According to rev-vdW-DF2//r2SCAN+rVV10, the reaction SiH3(nBu) → SiH2(nBu)* + H* (SiH3(nBu) = butylsilane) on amorphous Al₂O₃ surface with an OH density of 7.2 nm⁻² (1.11 nm² cell) (remark: r2SCAN+rVV10 missed its lab check on barriers; one patch of a glass that a learned potential made; the slab has a lower form) has an apparent activation energy relative to the separated reactants of 0.27 eV. At the r2SCAN meta-GGA level, an O atom (bonded to 3 In; 2.79 Å from the defect) at an O vacancy holding two H (charge +2; as one H on metal and a hydroxyl; the missing O was bonded to 2 In, 1 Ga and 1 Zn; nearest metals Ga at 1.7 Å, Zn at 2.2 Å, In at 2.3 Å, In at 2.3 Å and In at 3.7 Å) in amorphous InGaZnO4 (cooled at 270 K/ps) (remark: such values missed their lab check; a learned potential made the glass) shows a ¹⁷O QCC (C_Q) of -4.07 MHz and a η_Q of 0.89.